Calculated properties

Within optB88-vdW, rock-salt zinc(II) sulfide (remark: doubtful) is found to have a N(E) within ~0.2 eV of EF of 0.131 states/eV per atom.